crystal & system & theory & local moment on the solute [μB] & change in the total moment from the defect [μB] \\
\hline
fcc cobalt & Ta_Co center & RPBE & -0.5 & -4.9 \\